Computed values

Calculations on Pt2Ge (space group P6_3/mmc, #194) with LDA yield a theoretical E_g of 0.0 eV.